Compound & Symmetry & System & Functional & Heat of formation [eV per atom] & observed \\
\hline
InBr & P4mm & - & r²SCAN & -0.71 & InBr (Cmcm): formation enthalpy = -175.3 kJ/mol (298 K) \\
inverse spinel Fe2NiO4 & Imma & - & GGA-PBE & -1.15 & Fe2NiO4 (Fd-3m): formation enthalpy = -1081.1 kJ/mol \\
BaSn2As2 & P63/mmc & no spin & r²SCAN & -0.62 & - \\
NbCo2O6 & P-31m & - & r²SCAN & -1.81 & - \\
BiLuBa2O6 & Fm-3m & - & GGA-PBE & -2.40 & - \\
WNaF7 & R3m & - & GGA-PBE & -2.73 & - \\
SnLiTeI & P3m1 & - & r2SCAN+rVV10 & -0.79 & - \\
GdSeO3Cl & Pnma & - & r²SCAN & -2.18 & - \\